Li4NCl [R-3m], +1.5% biaxial strain in the (10-10) plane by PBE0@PBE -> calculated smallest direct gap 3.678 eV